{"compound": "tetragonal CuIn3P2S2", "space_group": "P-4m2, no. 115", "method": "Boltzmann equation in r²SCAN+rVV10", "proportion of κL due to wave-like phonon tunnelling at 300 K (Boltzmann equation, r2SCAN) [%]": 0.92, "κL,max/κL,min at 300 K (r2SCAN, BTE)": 1.31, "smallest eigenvalue of the κL tensor at 300 K (r2SCAN-BTE) [W/m·K]": 7.50, "mean phonon Γ/ω at 300 K (r2SCAN BTE) [%]": 1.30, "r²SCAN+rVV10 κl,avg at T = 300 K [W/m·K]": 9.07}
{"compound": "tetragonal As2Ga4SeSn", "space_group": "I-42m, no. 121", "method": "Boltzmann equation in r²SCAN+rVV10", "proportion of κL due to wave-like phonon tunnelling at 300 K (Boltzmann equation, r2SCAN) [%]": 1.12, "κL,max/κL,min at 300 K (r2SCAN, BTE)": 1.36, "smallest eigenvalue of the κL tensor at 300 K (r2SCAN-BTE) [W/m·K]": 9.73, "mean phonon Γ/ω (r2SCAN+vdW, 300 K) [%]": 0.8, "Tr(κL)/3 at 300 K from DFT (r2SCAN) and the Boltzmann transport equation [W/m·K]": 12.10}
{"compound": "parawollastonite (CaSiO3)", "space_group": "P21/c", "method": "Boltzmann equation in r²SCAN", "proportion of κL due to wave-like phonon tunnelling at 300 K (Boltzmann equation, r2SCAN) [%]": 16.95, "smallest principal value of the lattice thermal conductivity tensor at 300 K calculated with the r²SCAN functional [W/m·K]": 3.37, "mean phonon Γ/ω at 300 K (r2SCAN BTE) [%]": 1.98}
{"compound": "hexagonal BaGeO6Te", "space_group": "P-6c2, no. 188", "method": "Boltzmann equation in r²SCAN", "proportion of κL due to wave-like phonon tunnelling at 300 K (Boltzmann equation, r2SCAN) [%]": 2.56, "κL,max/κL,min at 300 K (r2SCAN, BTE)": 2.01, "smallest eigenvalue of the κL tensor at 300 K (r2SCAN-BTE) [W/m·K]": 5.85, "mean phonon Γ/ω at 300 K (r2SCAN BTE) [%]": 1.03, "r2SCAN direction-averaged lattice thermal conductivity κL at 300 K [W/m·K]": 9.8}
{"compound": "BaIn2Sb4", "space_group": "Pnma", "method": "Boltzmann equation in r²SCAN+rVV10", "proportion of κL due to wave-like phonon tunnelling at 300 K (Boltzmann equation, r2SCAN) [%]": 12.00, "κL,max/κL,min at 300 K (r2SCAN, BTE)": 2.58, "smallest eigenvalue of the κL tensor at 300 K (r2SCAN-BTE) [W/m·K]": 0.62, "mean phonon Γ/ω at 300 K (r2SCAN BTE) [%]": 1.80, "Tr(κL)/3 at 300 K from DFT (r2SCAN) and the Boltzmann transport equation [W/m·K]": 1.03, "observed": "thermal conductivity = 1.7 W/(m K) (298 K, total, ingot sample, p-type)"}
{"compound": "Al6Ge5", "space_group": "R-3c", "method": "Boltzmann equation in r²SCAN", "proportion of κL due to wave-like phonon tunnelling at 300 K (Boltzmann equation, r2SCAN) [%]": 4.26, "lattice thermal conductivity anisotropy κ_max/κ_min at 300 K (r2SCAN)": 1.13, "smallest principal value of the lattice thermal conductivity tensor at 300 K calculated with the r²SCAN functional [W/m·K]": 6.21, "r2SCAN average phonon linewidth-to-frequency ratio at 300 K [%]": 1.9, "Tr(κL)/3 at 300 K from DFT (r2SCAN) and the Boltzmann transport equation [W/m·K]": 6.48}
{"compound": "RbSbBrF3", "space_group": "P-1", "method": "Boltzmann equation in r²SCAN+rVV10", "proportion of κL due to wave-like phonon tunnelling at 300 K (Boltzmann equation, r2SCAN) [%]": 27.62, "κL,max/κL,min at 300 K (r2SCAN, BTE)": 1.45, "smallest eigenvalue of the κL tensor at 300 K (r2SCAN-BTE) [W/m·K]": 0.56, "mean phonon Γ/ω at 300 K (r2SCAN BTE) [%]": 6.37, "Tr(κL)/3 at 300 K from DFT (r2SCAN) and the Boltzmann transport equation [W/m·K]": 0.66}
{"compound": "monoclinic In2S3TeZn", "space_group": "P2/m, no. 10", "method": "Boltzmann equation in r²SCAN+rVV10", "proportion of κL due to wave-like phonon tunnelling at 300 K (Boltzmann equation, r2SCAN) [%]": 3.16, "κL,max/κL,min at 300 K (r2SCAN, BTE)": 5.25, "smallest eigenvalue of the κL tensor at 300 K (r2SCAN-BTE) [W/m·K]": 1.17, "mean phonon Γ/ω at 300 K (r2SCAN BTE) [%]": 2.11, "Tr(κL)/3 at 300 K from DFT (r2SCAN) and the Boltzmann transport equation [W/m·K]": 4.17}
{"compound": "rhombohedral C3In2N6", "space_group": "R-3c, no. 167", "method": "Boltzmann equation in r²SCAN", "proportion of κL due to wave-like phonon tunnelling at 300 K (Boltzmann equation, r2SCAN) [%]": 9.45, "κL,max/κL,min at 300 K (r2SCAN, BTE)": 1.93, "smallest eigenvalue of the κL tensor at 300 K (r2SCAN-BTE) [W/m·K]": 3.41, "mean phonon Γ/ω at 300 K (r2SCAN BTE) [%]": 2.49, "r2SCAN direction-averaged lattice thermal conductivity κL at 300 K [W/m·K]": 4.47}
{"compound": "zinc-blende AlAs", "space_group": "F-43m", "method": "Boltzmann equation in r²SCAN+rVV10", "proportion of κL due to wave-like phonon tunnelling at 300 K (Boltzmann equation, r2SCAN) [%]": 0.33, "κL,max/κL,min at 300 K (r2SCAN, BTE)": 1.00, "smallest eigenvalue of the κL tensor at 300 K (r2SCAN-BTE) [W/m·K]": 100.20, "mean phonon Γ/ω at 300 K (r2SCAN BTE) [%]": 0.26, "r²SCAN+rVV10 κl,avg at T = 300 K [W/m·K]": 100.2, "observed": "thermal conductivity = 84 W/(m K) (sphalerite, 300 K)"}
{"compound": "orthorhombic Ba2In2Se5", "space_group": "Pbca, no. 61", "method": "Boltzmann equation in r²SCAN+rVV10", "proportion of κL due to wave-like phonon tunnelling at 300 K (Boltzmann equation, r2SCAN) [%]": 23.26, "mean phonon Γ/ω at 300 K (r2SCAN BTE) [%]": 1.81}
{"compound": "rhombohedral ordered ZnTe0.25S0.75", "space_group": "R3m, no. 160", "method": "Boltzmann equation in r²SCAN+rVV10", "proportion of κL due to wave-like phonon tunnelling at 300 K (Boltzmann equation, r2SCAN) [%]": 2.00, "κL,max/κL,min at 300 K (r2SCAN, BTE)": 1.43, "smallest eigenvalue of the κL tensor at 300 K (r2SCAN-BTE) [W/m·K]": 8.93, "mean phonon Γ/ω at 300 K (r2SCAN BTE) [%]": 1.80, "r²SCAN+rVV10 κl,avg at T = 300 K [W/m·K]": 11.5}
{"compound": "orthorhombic O6Sc2Te", "space_group": "P212121, no. 19", "method": "Boltzmann equation in r²SCAN", "proportion of κL due to wave-like phonon tunnelling at 300 K (Boltzmann equation, r2SCAN) [%]": 8.32, "κL,max/κL,min at 300 K (r2SCAN, BTE)": 1.08, "smallest principal value of the lattice thermal conductivity tensor at 300 K calculated with the r²SCAN functional [W/m·K]": 6.02, "mean phonon Γ/ω at 300 K (r2SCAN BTE) [%]": 1.40, "Tr(κL)/3 at 300 K from DFT (r2SCAN) and the Boltzmann transport equation [W/m·K]": 6.26}
{"compound": "tetragonal F6Li2Ti", "space_group": "P42/mnm, no. 136", "method": "Boltzmann equation in r²SCAN", "proportion of κL due to wave-like phonon tunnelling at 300 K (Boltzmann equation, r2SCAN) [%]": 21.06, "κL,max/κL,min at 300 K (r2SCAN, BTE)": 1.42, "smallest eigenvalue of the κL tensor at 300 K (r2SCAN-BTE) [W/m·K]": 2.16, "mean phonon Γ/ω at 300 K (r2SCAN BTE) [%]": 6.50, "Tr(κL)/3 at 300 K from DFT (r2SCAN) and the Boltzmann transport equation [W/m·K]": 2.77, "average lattice thermal conductivity at 300 K for a grain size of 20 nm (r2SCAN) [W/m·K]": 2.12}
{"compound": "monoclinic CdCu2SSe3Sn", "space_group": "Cm, no. 8", "method": "Boltzmann equation in r²SCAN+rVV10", "proportion of κL due to wave-like phonon tunnelling at 300 K (Boltzmann equation, r2SCAN) [%]": 2.10, "mean phonon Γ/ω (r2SCAN+vdW, 300 K) [%]": 4.1}
{"compound": "hexagonal La2O3", "space_group": "P-3m1", "method": "Boltzmann equation in r²SCAN", "proportion of κL due to wave-like phonon tunnelling at 300 K (Boltzmann equation, r2SCAN) [%]": 7.00, "κL,max/κL,min at 300 K (r2SCAN, BTE)": 1.02, "smallest eigenvalue of the κL tensor at 300 K (r2SCAN-BTE) [W/m·K]": 3.97, "mean phonon Γ/ω at 300 K (r2SCAN BTE) [%]": 3.80, "Tr(κL)/3 at 300 K from DFT (r2SCAN) and the Boltzmann transport equation [W/m·K]": 4.03, "average lattice thermal conductivity at 300 K for a grain size of 20 nm (r2SCAN) [W/m·K]": 2.39}
{"compound": "trigonal AlSiTe3", "space_group": "P-31m, no. 162", "method": "Boltzmann equation in r²SCAN+D4", "proportion of κL due to wave-like phonon tunnelling at 300 K (Boltzmann equation, r2SCAN) [%]": 3.42, "Tr(κL)/3 at 300 K from DFT (r2SCAN) and the Boltzmann transport equation [W/m·K]": 4.70, "mean phonon Γ/ω (r2SCAN+vdW, 300 K) [%]": 2.1, "smallest eigenvalue of the κL tensor at 300 K (r2SCAN-BTE) [W/m·K]": 1.02, "ratio of the largest to the smallest principal lattice thermal conductivity at 300 K in r2SCAN with van der Waals interactions": 6.41}
{"compound": "monoclinic O5TeZn2", "space_group": "C2/c, no. 15", "method": "Boltzmann equation in r²SCAN", "proportion of κL due to wave-like phonon tunnelling at 300 K (Boltzmann equation, r2SCAN) [%]": 14.65, "κL,max/κL,min at 300 K (r2SCAN, BTE)": 1.62, "smallest eigenvalue of the κL tensor at 300 K (r2SCAN-BTE) [W/m·K]": 2.55, "mean phonon Γ/ω at 300 K (r2SCAN BTE) [%]": 3.04, "r2SCAN direction-averaged lattice thermal conductivity κL at 300 K [W/m·K]": 3.3}
{"compound": "Mg2CdZnS4", "space_group": "I-42m", "method": "Boltzmann equation in r²SCAN+rVV10", "proportion of κL due to wave-like phonon tunnelling at 300 K (Boltzmann equation, r2SCAN) [%]": 1.41, "κL,max/κL,min at 300 K (r2SCAN, BTE)": 1.33, "smallest eigenvalue of the κL tensor at 300 K (r2SCAN-BTE) [W/m·K]": 7.87, "mean phonon Γ/ω at 300 K (r2SCAN BTE) [%]": 1.24, "Tr(κL)/3 at 300 K from DFT (r2SCAN) and the Boltzmann transport equation [W/m·K]": 9.61, "r²SCAN+rVV10 κl,avg at T = 300 K and grain size d = 20 nm [W/m·K]": 2.51}
{"compound": "monoclinic ordered CdSnAs0.5P1.5", "space_group": "C2, no. 5", "method": "Boltzmann equation in r²SCAN", "proportion of κL due to wave-like phonon tunnelling at 300 K (Boltzmann equation, r2SCAN) [%]": 0.40, "κL,max/κL,min at 300 K (r2SCAN, BTE)": 1.16, "smallest eigenvalue of the κL tensor at 300 K (r2SCAN-BTE) [W/m·K]": 11.93, "mean phonon Γ/ω at 300 K (r2SCAN BTE) [%]": 0.88, "r2SCAN direction-averaged lattice thermal conductivity κL at 300 K [W/m·K]": 12.8}
{"compound": "monoclinic GeMg2O4", "space_group": "C2/m, no. 12", "method": "Boltzmann equation in r²SCAN", "proportion of κL due to wave-like phonon tunnelling at 300 K (Boltzmann equation, r2SCAN) [%]": 3.80, "κL,max/κL,min at 300 K (r2SCAN, BTE)": 1.46, "smallest eigenvalue of the κL tensor at 300 K (r2SCAN-BTE) [W/m·K]": 10.45, "mean phonon Γ/ω at 300 K (r2SCAN BTE) [%]": 3.15, "r2SCAN direction-averaged lattice thermal conductivity κL at 300 K [W/m·K]": 12.6}
{"compound": "tetragonal Ga2GeN4Zn", "space_group": "I-42m, no. 121", "method": "Boltzmann equation in r²SCAN", "proportion of κL due to wave-like phonon tunnelling at 300 K (Boltzmann equation, r2SCAN) [%]": 0.22, "κL,max/κL,min at 300 K (r2SCAN, BTE)": 1.05, "smallest eigenvalue of the κL tensor at 300 K (r2SCAN-BTE) [W/m·K]": 84.69, "mean phonon Γ/ω at 300 K (r2SCAN BTE) [%]": 0.39, "Tr(κL)/3 at 300 K from DFT (r2SCAN) and the Boltzmann transport equation [W/m·K]": 85.99, "average lattice thermal conductivity at 300 K for a grain size of 20 nm (r2SCAN) [W/m·K]": 11.12}
{"compound": "tetragonal CdGeIn2N4", "space_group": "I-42m, no. 121", "method": "Boltzmann equation in r²SCAN+rVV10", "proportion of κL due to wave-like phonon tunnelling at 300 K (Boltzmann equation, r2SCAN) [%]": 0.33, "κL,max/κL,min at 300 K (r2SCAN, BTE)": 1.13, "smallest eigenvalue of the κL tensor at 300 K (r2SCAN-BTE) [W/m·K]": 33.77, "mean phonon Γ/ω at 300 K (r2SCAN BTE) [%]": 0.51, "Tr(κL)/3 at 300 K from DFT (r2SCAN) and the Boltzmann transport equation [W/m·K]": 36.66}
{"compound": "tetragonal Cu2SiTe4Zn", "space_group": "I-42m, no. 121", "method": "Boltzmann equation in r²SCAN+rVV10", "proportion of κL due to wave-like phonon tunnelling at 300 K (Boltzmann equation, r2SCAN) [%]": 1.11, "κL,max/κL,min at 300 K (r2SCAN, BTE)": 1.25, "smallest eigenvalue of the κL tensor at 300 K (r2SCAN-BTE) [W/m·K]": 8.03, "mean phonon Γ/ω at 300 K (r2SCAN BTE) [%]": 1.04, "r²SCAN+rVV10 κl,avg at T = 300 K [W/m·K]": 9.36}